Simulation summary

crystal  space group  system  theory  remark  result
Bi2 S2 Te1  I4/mmm  -  PBEsol  -  lowest optical phonon at the zone centre (negative if imaginary) -49.95 cm⁻¹; reflectance at 589 nm 59.77 %; refractive index at 589 nm 4.956; extinction coefficient at 589 nm 3.715; refractive index at 193 nm 1.360; extinction coefficient at 193 nm 1.906
NbAu₂ intermetallic  Immm  -  PET-OMat-S (machine-learned potential)  -  bulk modulus 166 GPa
K3AlF6  Fm-3m  +2% biaxial strain in the (001) plane, other dimensions held  PBEsol  -  energy relative to the unstrained cell 3.089 meV/atom; mean in-plane stress, positive in tension 1.975 GPa
dolomite CaMgC2O6  R-3  +1.6% uniaxial strain along [11-20], other dimensions held  GW (G0W0@r2SCAN)  -  calculated band gap 8.7 eV
Ge2 Hg1 S2 Te1  P-3m1  -  PBEsol  -  energy of formation -0.1 eV per atom
PdAg2CuSn2  Immm  -  SevenNet-l3i5 (machine-learned potential)  -  energy of formation -0.1 eV per atom
F1 H3 Si1  P2₁/c  +2.25% shear strain between [001] and [010]  r2SCAN+D4  -  mean electron mass 0.91 electron masses
C8H6Se2  P21/c  -  r2SCAN+D3(BJ)  -  bulk modulus 11 GPa
molybdenum arsenide (Mo₂As₃)  C2/m  -2% uniaxial strain along [001]  PBEsol+DMFT  -  largest lasting moment of a d shell in the paramagnet 0.129 μB; largest instantaneous moment of a d shell 1.758 μB; mass enhancement of the quasiparticles 1.102
Pd1 Pt1 S1 Se3  Cm  -  HSE06+D3(BJ)  doubtful: the cells may differ in a second way, such as a distortion that only some of them made, so their differences needn't come from the stated change  calculated band gap 0.4 eV
rhombohedral Bi  R-3m  -1% biaxial strain in the (10-10) plane  r2SCAN+D3(BJ)  -  density of states within about 0.2 eV of the Fermi level 0.071 states/eV per atom
As3 B4 Ga1 P2  R3m  -  vdW-DF2  -  density of states within about 0.2 eV of the Fermi level 0.090 states/eV per atom
La₆HfNbBi₁₀ intermetallic  P-31m  -  PET-OMAD-S (machine-learned potential)  -  bulk modulus 53 GPa
Al1 F6 Sb1  R-3  -  DSH  -  calculated band gap 8.2 eV
Hg1 Na2 S3 Se1 Si1  Cm  -  HSE06  -  calculated band gap 2.2 eV
Pt₂Tl₃ intermetallic  P-3m1  -  HSE12s  -  elastic constant C33 177.8 GPa; elastic constant C44 27.01 GPa; Poisson's ratio (Hill average) 0.401; longitudinal speed of sound in a polycrystal 2.757 km/s; transverse speed of sound in a polycrystal 1.120 km/s; elastic Debye temperature 134.7 K